Computed values

Li5Pd (P-62m); r²SCAN; volume: 16.1 Å³/atom
CoPS (Pmn21); GGA-PBEsol; lowest optical phonon at the zone centre (negative if imaginary): 197.7 cm⁻¹